Formula; Symmetry; System; Functional; Remark; Result; measured
NiCu2Zn; P4/mmm; -; DFT-LDA; -; "electronic DOS in a window of about ±0.2 eV centered on the Fermi energy 0.262 states/eV per atom; average vF 6.661 10⁵ m/s"; -
TiCo; Pm-3m; -; DFT (PBEsol); -; "electronic DOS in a window of about ±0.2 eV centered on the Fermi energy 1.114 states/eV per atom; average vF 3.274 10⁵ m/s; spin polarization near the Fermi level 10.05 %; largest local magnetic moment (spin contribution) 0.747 μ_B; direction-averaged ωp 5.405 eV; direction-averaged ρλ 6.632 10⁻¹⁶ Ω m²"; -
Nb2RuFe; P4/mmm; -; DFT (PBEsol); -; "electronic DOS in a window of about ±0.2 eV centered on the Fermi energy 0.842 states/eV per atom; average vF 3.285 10⁵ m/s; spin polarization near the Fermi level 34.29 %; largest local magnetic moment (spin contribution) 1.526 μ_B"; -
Mn3Ni2AgP3; Amm2; (001) in-plane biaxial strain of -0.8%; RPBE; -; "electronic DOS in a window of about ±0.2 eV centered on the Fermi energy 0.625 states/eV per atom; spin polarization near the Fermi level -26.11 %; largest local magnetic moment (spin contribution) 2.333 μ_B"; -
NbMoSe2S2; P3m1; -1.5% uniaxial deformation along [1-100], cell otherwise fixed; rev-vdW-DF2; -; electronic DOS in a window of about ±0.2 eV centered on the Fermi energy 0.471 states/eV per atom; -
Mn2Sb; P4/nmm; spins ferromagnetic; WC; -; "electronic DOS in a window of about ±0.2 eV centered on the Fermi energy 0.922 states/eV per atom; spin polarization near the Fermi level -8.14 %; largest local magnetic moment (spin contribution) 2.871 μ_B"; Mn2Sb (Cu2Sb type, P4/nmm): ordered moment = 2.1 μB (for Mn, Mn1 site, antiparallel to Mn2)
GeSi5C2; Pmm2; +0.5% biaxial strain in the (001) plane; PBE+D3; -; electronic DOS in a window of about ±0.2 eV centered on the Fermi energy 0.071 states/eV per atom; -
NbCoNiSi2; I-4m2; -; DFT (PBE); -; "electronic DOS in a window of about ±0.2 eV centered on the Fermi energy 0.606 states/eV per atom; spin polarization near the Fermi level 26.90 %; largest local magnetic moment (spin contribution) 0.274 μ_B"; -
GaVTe4; P-6m2; -; DFT-LDA; doubtful: the cell's symmetry or starting geometry may have kept it from a lower structure; "electronic DOS in a window of about ±0.2 eV centered on the Fermi energy 0.691 states/eV per atom; spin polarization near the Fermi level -6.94 %; largest local magnetic moment (spin contribution) 1.066 μ_B"; -
ordered PtGe0.5Si0.5; P21/m; at the lattice parameters of Ni2GeSi; DFT (PBE); -; electronic DOS in a window of about ±0.2 eV centered on the Fermi energy 0.202 states/eV per atom; -
NiCuO4; Amm2; -; DFT-LDA; -; electronic DOS in a window of about ±0.2 eV centered on the Fermi energy 0.529 states/eV per atom; -
InBAsSb; Pmm2; (001) in-plane biaxial strain of -0.5%; DFT (PBEsol); -; "electronic DOS in a window of about ±0.2 eV centered on the Fermi energy 0.433 states/eV per atom; average vF 6.499 10⁵ m/s; strain energy per atom 0.404 meV atom⁻¹; mean in-plane stress σ∥ (positive = tensile) -0.494 GPa"; -
TiMoCN; P3m1; at the lattice parameters of ZrMoCN; DFT-LDA; -; "electronic DOS in a window of about ±0.2 eV centered on the Fermi energy 0.931 states/eV per atom; average vF 2.345 10⁵ m/s"; -
NbWCN; Pmma; -4.5% biaxial strain in the (001) plane; DFT (PBE); -; "electronic DOS in a window of about ±0.2 eV centered on the Fermi energy 0.223 states/eV per atom; strain energy per atom 101.5 meV atom⁻¹; mean in-plane stress σ∥ (positive = tensile) -36.38 GPa"; -
In; Fm-3m; -; DFT (PBE); -; "electronic DOS in a window of about ±0.2 eV centered on the Fermi energy 0.439 states/eV per atom; average vF 14.47 10⁵ m/s"; -
Nb2CN; R-3m; +0.8% uniaxial strain along [0001]; DFT (PBEsol); -; "electronic DOS in a window of about ±0.2 eV centered on the Fermi energy 0.317 states/eV per atom; average vF 7.188 10⁵ m/s; strain energy per atom 0.877 meV atom⁻¹; uniaxial stress (tension positive) 3.193 GPa"; -